First-principles data

## *WCl5 + *B → *WCl4 + *BCl on W(110)
rev-vdW-DF2 results
remark: this method missed its lab check; the barrier may be far too high, as the path may not begin at the reactant's lowest pose; only an estimate, as no saddle converged
activation barrier from the separately adsorbed reactants: 0.50 eV

## amorphous InGaZnO4 (cooled at 270 K/ps), O atom (bonded to 2 In and 1 Ga; 3.04 Å from the defect) at interstitial H (charge +1; as a hydroxyl; nearest metals Ga at 2.4 Å, Zn at 2.6 Å, Ga at 2.6 Å, In at 2.7 Å and In at 2.7 Å)
r²SCAN results
remark: not checked against measurements; a learned potential made the glass; without the cell's charged background, about 0.2 eV higher per unit of positive charge; with the core hole its sign may differ
initial-state O 1s binding-energy shift (relative to its element's mean in the defect-free film): -0.08 eV
initial-state O 1s binding-energy shift (relative to the same atom without the defect): -0.19 eV

## breakup of adsorbed SiH3N(C(CH3)(NCH(CH3)2))(CH(CH3)2) into surface-bound iPr-amd and SiH3 fragments on the Ni-terminated δ-Ni2Si(100) slab (bulk axes b < a < c), iPr-amd: N,N'-diisopropylacetamidinate
rev-vdW-DF2 results
remark: not checked against measurements
reaction energy (each species adsorbed separately): -0.60 eV

## wurtzite aluminum nitride
r²SCAN results
distance from N to Al (the 3 nearest Al): 1.89 Å
stretching force constant between N and Al (the 3 nearest Al): 9.0 eV/Å²
distance from N to Al (the 4th nearest Al): 1.90 Å
stretching force constant between N and Al (the 4th nearest Al): 8.2 eV/Å²

## wurtzite Ga0.75Sc0.25N alloyed with Gd at 8.33% of the cation sites, no applied stress, one SQS realization with cell contents Ga32Sc12Gd4N48, uniformly poled (one domain)
LDA results
remark: the same calculation in r2SCAN+rVV10 missed its lab check
piezoelectric constant d33: 15.5 pm/V
piezoelectric constant d31: -6.0 pm/V
piezoelectric constant d15: -4.4 pm/V
piezoelectric constant d33,f of a clamped film (along c): 8.90 pm/V

## cubic dysprosia, W interstitial, at the chemical-potential limit giving the lowest formation energy, Δμ(W) = 0 eV (elemental reference)
r2SCAN with HSE06 band edges results
remark: a lower state may be missing; the guest's 4f shell is frozen; not checked against measurements
formation energy with Fermi level at valence band top (charge +2): -0.90 eV
formation energy with Fermi level at valence band top (charge +1): 2.47 eV
formation energy with Fermi level at valence band top (charge 0): 6.71 eV

## gas-phase reaction TaF4(OEt) → TaF4 + OEt
PBE0-D3(BJ) results
Ta-O distance to the leaving ligand in the reactant: 1.832 Å
total Wiberg-Mayer bond order to the leaving ligand: 1.13
relaxed force constant of the bond that breaks: 439 N/m
Bader charge on the leaving ligand in the reactant: -0.49 e
electronic dissociation energy to unrelaxed fragments: 509 kJ/mol

## the reaction AlH2Cl* → AlH2* + Cl* on Al/Ni-terminated NiAl(110)
rev-vdW-DF2 results
remark: this method puts whole depositions too far uphill
reaction energy (each species adsorbed separately): 0.48 eV

## amorphous SiO2 with 4.1 OH per nm², etch step (*O)SiF3 + H2O(g) → *OH + SiF3(OH)(g) (H2O breaking the last Si-O back bond; once the site has reacted with 2 HF), at a site where one Si atom starts bonded to F at 1.56, F at 1.57, F at 1.57, O at 1.60 Å, 1.45 nm² cell
r2SCAN+rVV10 results
remark: not checked against measurements; a better way to the gas may need less; one patch of a glass that a learned potential made; one site of one small amorphous model; the surface is metastable, as it has a lower form
desorption energy of the gaseous product: 0.77 eV

## I/Pt(111) with 1.2 I atoms nm⁻² adsorbed on the originally clean surface, removal of one surface atom as Pt(g), 0.80 nm² supercell
r2SCAN+rVV10 results
remark: not checked against measurements; an upper bound; r2SCAN+rVV10's magnetism here may be an artefact
removal energy (at the easiest site found, with any ligands taken from the surface): 7.13 eV

## Al/Si co-doped ZrO2 (12.5/6.25 cat.%, antipolar o-phase, Pbca) with 3.12% of its O sites vacant for charge balance, σ = 0, single SQS configuration, Zr26Al4Si2O62
r2SCAN+rVV10 results
remark: not checked against measurements
shortest edge of the pseudocubic cell: 4.995 Å
middle edge of the pseudocubic cell: 5.049 Å
longest edge of the pseudocubic cell: 5.145 Å

## fluorine at the coincidence interface of iridium (111) with silicon-terminated 3C-SiC(111), 1 solute per 0.77 nm², 4:3 surface unit cell match, twist angle 30°, SiC strain 1.9% and 1.9%
PBEsol results
remark: the same calculation in r2SCAN missed its lab check; an idealized interface, with no sites tried inside the SiC; the conductor would break within itself first; includes a transfer of charge that parted faces wouldn't have
Rice-Wang change in the work of separation per solute atom (negative if embrittling) (solute on the SiC fracture surface): -5.17 eV

## second intermediate in the aqueous oxidation of the Ge-Si bond of GeH(GeH3)(SiH3)-SiH3 (a cluster model of SiGe) by HO2⁻, 3 further explicit waters, etchant at 1 mol/L, multistep oxidation; at this point: with the bond broken and nothing in its place
B3LYP-D4/C-PCM results
Ge-Si distance (bond to the leaving group): 4.277 Å

## hydrogenated silicon nitride glass (SiN:H, H atomic fraction 20%) represented by Si44N62H26, reaction Si-N + HF → Si-F + H-N of one molecule with one Si-N bond, single typical site: bond length 1.76 Å, Si under attack with 4 N neighbors, departing N with 3 Si neighbors and angles to the bond of 120° and 122°
r2SCAN+rVV10 results
remark: this method missed its lab check on reaction energies; the glass is a bond-switching model; other bonds change too; the attacked bond doesn't fully break
reaction energy (from the free gas and the empty glass, negative if favourable): 0.48 eV

## indium gallium oxide (amorphous, 1 In per 5 Ga), O atom (of those within 4 Å) whose 1s level changes most at an O vacancy holding one H (charge -1; with two electrons trapped on metals)
LAK ΔSCF on r2SCAN geometries results
remark: not checked against measurements; a learned potential made the glass; without the cell's charged background, about 0.2 eV higher per unit of positive charge; some sites include a lasting rearrangement of the glass; most sites are probably less stable than at charge +1
core-level O 1s binding-energy shift (relative to its element's mean in the defect-free film, mean over 6 sites): -0.46 eV
core-level O 1s binding-energy shift (relative to its element's mean in the defect-free film, lowest of 6 sites): -0.94 eV
core-level O 1s binding-energy shift (relative to its element's mean in the defect-free film, highest of 6 sites): 0.16 eV

## gaseous GaF(OH)2⁺, doublet, cation of: fluorodihydroxogallium
ωB97X-D3(BJ) results
Hirshfeld charge on the Ga atom: 0.94 e
Hirshfeld charge on the F atom: -0.21 e
least positive Hirshfeld charge on one hydroxo ligand: -0.08 e
most positive Hirshfeld charge on one hydroxo ligand: 0.35 e
Hirshfeld spin population on the Ga atom: 0.02
Hirshfeld spin population on the F atom: 0.01